Simulation summary

When a (010) slab of indium gallium aluminum phosphide InGaAl2P4 (Cm, no. 8) (9.9-Å-thick slab) is calculated with GGA-PBE, the surface energy σ is 0.75 J m-2.